Simulation summary

| Formula | Symmetry | Method | Result |
|---|---|---|---|
| GeNi5 | Cmme | r2SCAN | logarithmic derivative of the magnetic moment with respect to volume 2.30; bulk modulus −V(∂P/∂V) 209 GPa |
| Na2CuGaF7 | C2/c | r2SCAN+U | enthalpy of formation -2.7 eV/atom |
| AgF5V | C2/c | r2SCAN+U | average QTAIM atomic volume of Ag 19.9 Å³; average QTAIM atomic volume of V 6.6 Å³; average QTAIM atomic volume of F 15.0 Å³ |
| AuCuRb2S2 | C2/m | r2SCAN+rVV10 | average Bader charge of Rb 0.82 e; average Bader charge of Cu 0.34 e; average Bader charge of Au -0.14 e; average Bader charge of S -0.92 e |
| Ba4O26Ti11 | P1 | r2SCAN | shear modulus 62.3 GPa; elastic modulus 161 GPa; lateral contraction ratio ν 0.29; mass per unit volume 4.64 g/cm³; bulk modulus −V(∂P/∂V) 122 GPa; universal anisotropy index A^U 0.62 |
| As2Au2Ba | P2_1/m | r2SCAN | interband contribution to ε2 at 3 eV 11; interband contribution to ε2 at 5 eV 7.7 |
| Ce2NiPuS5 | Cmc2_1 | r2SCAN | calculated band gap 0.0 eV |
| Mg4Ir2In5 | P2/m | r2SCAN | elastic constant C46 3.8 GPa |
| SrMg2ZnGa | I4mm | r2SCAN | unscreened plasma frequency 5.38 eV; rms Fermi velocity ⟨v_F²⟩^(1/2) 6.46 ×10⁵ m/s; resistivity–mean free path product (ρλ) 11.9 ×10⁻¹⁶ Ω m²; lowest plasma frequency ωp 4.90 eV; largest principal plasma frequency 6.21 eV; product of bulk resistivity and mean free path (ρ0λ) along the optimal axis 10.7 ×10⁻¹⁶ Ω m² |
| InNa3O8P2 | C2/m | r2SCAN | hull distance 0.0 meV/atom; cohesive energy per atom 4.89 eV/atom; mass per unit volume 3.74 g/cm³ |
| AuSTe2Y4 | P2/m | r2SCAN+rVV10 | enthalpy of formation -1.6 eV/atom |
| O6SnTa2 | C2/m | r2SCAN | distance between the nearest tantalum and oxygen atoms 1.83 angstrom; distance between the nearest tin and oxygen atoms 2.47 angstrom |